{"formula": "OsLa₆Cl₁₁", "sg": "C2/m, no. 12", "xc": "HSE06", "theoretical band gap [eV]": 0.61}
{"formula": "RuBa₂N₃", "sg": "Cmce, no. 64", "xc": "r2SCAN", "spin wave stiffness [meV Å²]": 407, "exchange stiffness [pJ/m]": 1.0}
{"formula": "diamond-cubic Ge", "sg": "Fd-3m", "case": "Al on Ge's site next to In on Ge's site", "xc": "r2SCAN", "transition level above valence band (0/-1) [eV]": 0.04, "transition level above valence band (-1/-2) [eV]": 0.28}
{"formula": "Heusler SnHfRu₂", "xc": "MS2", "energy of formation [eV/atom]": -0.73}
{"formula": "rhombohedral AlLaO₃", "case": "V_Al-Ca_La associate", "xc": "HSE06", "remark": "a level of Ca_La–v_Al may be missing; shallow levels aren't counted", "lowest stable charge [e]": -4}
{"formula": "glassy Si₂N₂O", "case": "Ba_Si, site average", "xc": "HSE06", "remark": "this method missed its lab check in oxides; a learned potential made the glass; only 1 of 6 sites gave a value", "vertical level above valence band (charge -2 to -1) [eV]": 1.08, "vertical level below conduction band (charge -2 to -1) [eV]": 3.54}
{"formula": "CaIrO3", "sg": "P6322", "xc": "r2SCAN", "quadrupole coupling size (Ir) [MHz]": 482, "highest NQR line (Ir) [MHz]": 241}
{"formula": "C15 Cu₂Mg", "xc": "vdW-DF2", "isotropic shear modulus [GPa]": 26.5, "isotropic Young's modulus [GPa]": 71.1, "isotropic Poisson's ratio": 0.339, "elastic constant C11 [GPa]": 99.0, "elastic constant C12 [GPa]": 61.3, "elastic constant C13 [GPa]": 61.3, "observed": "shear modulus = 36 GPa (Voigt average from measured stiffnesses), C11 = 123 GPa, C12 = 71.7 GPa"}